1. Sc4Ir3Ag [P4/mmm]: r²SCAN elastic constant (C11) 249 GPa, elastic constant (C12) 88.1 GPa, elastic constant (C13) 99.0 GPa, elastic constant (C33) 187 GPa, elastic constant (C44) 70.1 GPa, elastic constant (C66) 61.2 GPa
2. palladium chromium tantalum oxide PdCrTaO₆ [P4₂nm, no. 102]: r²SCAN+U electron mass (in the ab plane) 1.0 m_e, electron mass (along c) 1.8 m_e
3. barium palladium silver germanide BaPdAgGe₂ [I4̄m2, no. 119]: r²SCAN nearest neighbours (Ge–Ge) 2.60 Å, nearest neighbours (Ag–Ge) 2.64 Å, nearest neighbours (Pd–Ge) 2.64 Å, nearest neighbours (Ba–Pd) 3.47 Å
4. hexagonal TaSi₂: r²SCAN interband ε2 (3 eV) 23, interband ε2 (5 eV) 19
5. rhodium arsenide RhAs₂ [P2₁/c, no. 14]: r²SCAN volume 17.5 Å³ per atom
6. C16H20Fe4MoN4O20 [I-42m]: r²SCAN+rVV10 field gradient Vzz (N) -8.16 ×10²¹ V/m², field gradient's asymmetry (N) 0.43, quadrupole coupling size (N) 4.03 MHz, highest NQR line (N) 3.46 MHz, field gradient Vzz (Fe) 8.70 ×10²¹ V/m², field gradient's asymmetry (Fe) 0.19
7. Ag₄B₉Se₉ [P1̄, no. 2]: r²SCAN shifted to the HSE06 gap refractive index at 589 nm (at 47° from a) 2.51, refractive index at 589 nm (at 43° from a) 2.65, refractive index at 589 nm (at 27° from c) 2.75
8. intermetallic Yb₂Pd₂Cd [P4/mbm, no. 127]: r²SCAN mean interband ε2 from 800 to 2500 nm 52
9. intermetallic Ag₂AuGa₈ [C2/m, no. 12]: r²SCAN width of hyperbolic range 0.00 eV, mean interband ε2 from 800 to 2500 nm 77
10. titanium niobium aluminum carbide TiNbAlC [P6̄m2, no. 187]: r²SCAN resistivity times mean free path along worst axis 25.6 ×10⁻¹⁶ Ω m²
11. lithium copper oxide LiCuO₂ [C2/m, no. 12]: r²SCAN gap slope with pressure -3.0 meV/GPa, computed gap slope with log volume 0.23 eV, computed least direct gap slope with log volume -0.08 eV, hydrostatic bulk modulus 76.1 GPa
12. C₁₆H₂₈N₆O₁₈P₄Zn₂ [P1̄, no. 2]: r²SCAN+rVV10 nearest neighbours (Zn–O) 1.95 Å
13. lanthanum gold sulfide LaAu₅S₄ [P1̄, no. 2]: r²SCAN field gradient Vzz (La) -11.9 ×10²¹ V/m², field gradient's asymmetry (La) 0.86, quadrupole coupling size (La) 59.1 MHz, highest NQR line (La) 11.6 MHz
14. yttrium tantalum carbide Y₂Ta₂C₃ [C2/m, no. 12]: r²SCAN elastic constant (C44) 89.5 GPa, elastic constant (C55) 78.6 GPa, elastic constant (C66) 87.4 GPa, elastic constant (C15) -11.5 GPa, elastic constant (C25) -8.5 GPa, elastic constant (C35) -17.5 GPa
15. Ba3Au2Al4 [C2/m]: r²SCAN interband ε2 (3 eV) 8.6, interband ε2 (5 eV) 5.0
16. NaMnSi₂O₆ [C2/c, no. 15]: r²SCAN+U elastic constant (C46) 0.5 GPa
17. K₂USb₂Se₆ [C2/m, no. 12]: r²SCAN+rVV10 shifted to the HSE06 gap refractive index at 589 nm (perpendicular to the ab plane) 2.52, refractive index at 589 nm (at 13° from b) 3.05, refractive index at 589 nm (at 13° from a) 3.11
18. intermetallic La₂Ir₃GaAl₄ [P4̄m2, no. 115]: r²SCAN reflectance (450 nm) 56 %, reflectance (550 nm) 51 %, reflectance (633 nm) 54 %, reflectance (650 nm) 55 %
19. rubidium lead protactinium oxide Rb₄PbPa₃O₁₂ [Im3̄m, no. 229]: r²SCAN magnetisation 0.035 T, spin polarisation at Fermi level -77 %
20. intermetallic Fe₂TiIn [P4/mmm, no. 123]: r²SCAN mean Bader basin volume (Fe) 15.6 Å³, mean Bader basin volume (Ti) 11.0 Å³, mean Bader basin volume (In) 18.7 Å³
21. intermetallic LuRuGa₂ [P2₁/m, no. 11]: r²SCAN permittivity at 633 nm (ε1) 2.2, permittivity at 633 nm (ε2) 20
22. intermetallic Au₈ZnIn₂ [Immm, no. 71]: r²SCAN electrons per atom (filled shells, In 5p) 2.3, band centre from the Fermi level (filled shells, In 5p) -3.82 eV
23. intermetallic Au₅In₄Al [P1, no. 1]: r²SCAN resistivity times mean free path along worst axis 17.6 ×10⁻¹⁶ Ω m²
24. intermetallic MnAl [P4/nmm, no. 129]: r²SCAN unscreened plasma energy of free electrons 4.08 eV, lowest plasmon 17.27 eV, plasmonic quality −ε1/ε2 at 633 nm 0.27, sunlight absorbed by an opaque piece 39 %, daylight through a 10 nm film 28 %, mean interband ε2 from 800 to 2500 nm 49